DFT results

YbFeB4 (Pbam) by r2SCAN meta-GGA (remark: metallic, and in good metals electrons carry most of the heat) → Pugh's ductility index (B/G) 1.00, speed of longitudinal sound waves 7.43 km s⁻¹, sound velocity vT (shear mode) 4.86 km s⁻¹, Debye velocity 5.33 km s⁻¹, TD 758 K, κ_min 2.2 W/(m K)
Rh2CrGe (Fm-3m) by r2SCAN meta-GGA → bare Drude plasma energy 3.11 eV, lowest plasmon energy ħω_pl 16.08 eV, solar-weighted absorptance of an optically thick sample 49 %, visible transmittance T_vis at a film thickness of 10 nm 21 %, ⟨ε2^inter⟩ (800–2500 nm) 29
CuHgI2 (P2/m) by r2SCAN+rVV10 → dNN(Cu–I) 2.57 Å, shortest Hg–Hg bond length 2.63 Å
Au2BiSb3 (R-3) by r2SCAN+rVV10 → bare Drude plasma energy 4.67 eV, lowest plasmon energy ħω_pl 14.88 eV, −Re(ε)/Im(ε) at a wavelength of 633 nm 0.19, solar-weighted absorptance of an optically thick sample 35 %, visible transmittance T_vis at a film thickness of 10 nm 14 %, hyperbolic window width 0.00 eV